Computed values

SrLiIn4Pd2 [Immm]
functional: DFT (LDA)
electronic DOS in a window of about ±0.2 eV centered on the Fermi energy: 0.398 states/eV per atom

Bi4Al3GaO12 [P-1]
functional: SevenNet-0 (machine-learned potential)
remark: without LO-TO splitting
highest phonon wavenumber at q = 0 (without LO–TO splitting): 668 cm^-1

AgCuBa2O8 [No. 1]
functional: DFT (r2SCAN)
remark: doubtful: two programs disagree under PBEsol
harmonic average of the effective mass of holes over crystal directions: 2.779 m_0

In2Zn2MgO6 [No. 160], +2% (11-20) biaxial strain
functional: DFT (r2SCAN)
c-axis lattice parameter: 42.38 Å
density: 5.593 g/cc
average nearest-neighbour interatomic distance: 2.011 Å
shortest O–neighbor distance in the first coordination shell: 1.953 Å
longest O bond length in the first coordination shell: 2.265 Å
εzz (z normal to the (11-20) plane): -1.960 %

ordered NbAs0.5P0.5 [No. 44]
functional: BLYP
calculated Eg: 0.0 eV

RhCdTlI6 [No. 149]
functional: hybrid DFT (HSE06)
calculated Eg: 1.9 eV

B3P2Sb [No. 156]
functional: DFT (PBEsol)
elastic stiffness c44: 104.7 GPa
Poisson's ratio (Voigt–Reuss–Hill average): 0.181
Vickers hardness (empirical model): 17.02 GPa
longitudinal wave speed cL in a polycrystal: 8.119 km s⁻¹
polycrystalline shear wave velocity: 5.065 km s⁻¹
elastic-constant Debye temperature TD: 695.8 K

Na2SrOsO6 [Fm-3m]
functional: MN15-L
electron band mass: 0.72 m_0

ZnAlAsS [R3m]
functional: PET-OMat-S (machine-learned potential)
isotropic shear modulus μ (Hill approximation): 35.94 GPa
polycrystalline Young's modulus (Hill): 90.93 GPa
elastic stiffness c11: 117.6 GPa
elastic stiffness c12: 40.11 GPa
elastic stiffness c13: 33.32 GPa
elastic stiffness c33: 131.9 GPa

Mg2CaAs2 [No. 164]
functional: DFT (r2SCAN)
average κL at 300 K: 7.228 W/m-K
lattice thermal conductivity perpendicular to the c axis at 300 K: 7.742 W/m-K
lattice thermal conductivity κL along c at 300 K: 6.200 W/m-K
average κL at 300 K (isotopically pure): 7.343 W/m-K

Sr2YAgSe4 [P2/m]
functional: hybrid DFT (HSE06)
density: 5.224 g/cc
average nearest-neighbour interatomic distance: 2.946 Å
lattice constant a: 7.329 Å
lattice constant b: 4.277 Å
c-axis lattice parameter: 7.409 Å
∠(a, c) of the conventional cell: 109.7 deg

TiHf2S2Se4 [No. 156], -4.5% (0001) biaxial strain
functional: DFT (PBEsol)
electronic DOS in a window of about ±0.2 eV centered on the Fermi energy: 0.200 states/eV per atom

gamma′-AlNi3 [No. 221]
functional: DFT (r2SCAN)
V/N: 11 Å3/atom

B6P2AsSb3 [No. 156], -1.6% (10-10) biaxial strain
functional: PET-MAD-S 1.6 (machine-learned potential)
minimum optical phonon frequency ω_min at the Γ point (imaginary modes negative): 64.93 cm^-1

MoRu2 [P63/mmc]
functional: DFT (LDA)
V/N: 14 Å3/atom

Ta3B4 [No. 71]
functional: r2SCAN+SOC
enthalpy of formation: -0.8 eV per atom